Computed values

CeNiB$_{4}$ (I4/mmm, No. 139), neodymium dopant on a cerium site (21-fold site), 1 in 4 / PBEsol+SOC / density of states within about 0.4 eV of the Fermi energy 0.975 states/eV per atom / net spin magnetization integrated over the cell 3.37 μ_B / largest single-site spin moment (m$_{max}$) 2.817 μ_B / maximum absolute local orbital moment 2.039 μ_B
CuAlSeS (Cc, No. 9) / PBEsol / formation energy -0.72 eV per atom
FePSe (P2$_{1}$/c, No. 14), silicon dopant on a phosphorus site, 1 in 12 / r2SCAN+rVV10 (remark: doubtful: it includes the strain energy of another functional's geometry) / substitution energy 1.07 eV
ZnO (zinc monoxide) (Pnma, No. 62), (001) surface, 5.2 Å film / HLE16 / ionization energy 7.00 eV; vs experiment: ZnO (P63mc): ionisation energy 7.82 eV (photoemission threshold)
ScInS$_{2}$, thin film exposing the (11-20) face, about 7 Å thick (on the ordered crystal's own axes), with Te for the outermost S / LDA / ionization energy 4.92 eV
ordered W$_{0.5}$Mo$_{0.5}$Al (P4mm, No. 99), (110) surface, 11.4 Å film / HSE06 (remark: doubtful: it includes the strain energy of another functional's geometry) / surface energy 2.08 J m⁻²
Pd$_{2}$Al (Pnma, No. 62), cadmium dopant on an aluminum site, 1 in 8 / PBEsol / density of states within about 0.4 eV of the Fermi energy 0.361 states/eV per atom
ScAlInTe$_{4}$ (Imma, No. 74) / BLYP / density of states within about 0.4 eV of the Fermi energy 0.377 states/eV per atom
C49 TiSi2 (Cmcm), neutral Si vacancy (8-fold site), 30-atom cell / r2SCAN / average outward relaxation of the first-neighbor shell around the defect -0.016 Å / largest host-atom relaxation distance 0.087 Å
In$_{2}$GeSTe$_{2}$ (I4mm, No. 107), (100) surface, 8.4 Å film / MACE-MPA-0 (machine-learned potential) / surface energy 0.07 J m⁻²
SrW$_{2}$O$_{6}$ (C2/m, No. 12), (010) surface, 8.8 Å film / r2SCAN+rVV10 / surface energy 1.19 J m⁻²
rhabdophane-type lanthanum(III) phosphate, silicon dopant on a phosphorus site, 1 in 6 / PBEsol / net spin magnetization integrated over the cell 1 μ_B / largest single-site spin moment (m$_{max}$) 0.138 μ_B
Au$_{8}$Ga$_{2}$Sb (C2/m, No. 12) / HSE06 (remark: doubtful: it includes the strain energy of another functional's geometry) / formation energy -0.04 eV per atom
Zr$_{4}$NbC$_{5}$ (I4/mmm, No. 139), tungsten dopant on a niobium site, 1 in 5 / r2SCAN+D3(BJ) / density of states within about 0.4 eV of the Fermi energy 0.221 states/eV per atom
BaZrNb2O8 (P-3m1), (10-10) surface, 5.1 Å film / SCAN / ionization energy 6.42 eV
Nb14VSn (P4/mmm) / r2SCAN / a-axis length 6.608 Å / c 6.590 Å
Sc$_{2}$InS (R-3m, No. 166), (11-20) surface, 5.3 Å film / HISS / calculated band gap 0.00 eV
Sc3Rh2 (P-3m1) / LDA (remark: doubtful: it includes the strain energy of another functional's geometry) / formation energy -0.75 eV per atom
Mg$_{4}$Sc$_{5}$Al (P4/mmm, No. 123), manganese dopant on a magnesium site (14-fold site), 1 in 16 / PBEsol / substitution energy 0.25 eV
PtPdNi$_{6}$ (P4/mmm, No. 123), manganese dopant on a palladium site, 1 in 4 / PBEsol / density of states within about 0.4 eV of the Fermi energy 1.473 states/eV per atom / electron spin polarization in an energy window around E$_{F}$ -47.42 % / net spin magnetization integrated over the cell 21.31 μ_B / largest single-site spin moment (m$_{max}$) 3.207 μ_B
Y$_{3}$Ru$_{2}$Al$_{9}$ (Immm, No. 71), germanium dopant on an aluminum site (8-fold site), 1 in 18 / LDA / density of states within about 0.4 eV of the Fermi energy 0.409 states/eV per atom
GeSb2Te4, neutral Te vacancy (next to 6 Sb) in a sheet, 28-atom cell / PBEsol (remark: doubtful) / work function 4.84 eV
Ru$_{2}$B$_{3}$ (P6$_{3}$/mmc, No. 194), sulfur dopant on a boron site (6-fold site), 1 in 24 / PBEsol / density of states within about 0.4 eV of the Fermi energy 0.299 states/eV per atom
Ba$_{2}$CdSb$_{2}$ (Cmc2$_{1}$, No. 36) / MACE-MPA-0 (machine-learned potential) / lowest optical-branch frequency at the BZ center (negative for an imaginary mode) 39.19 cm-1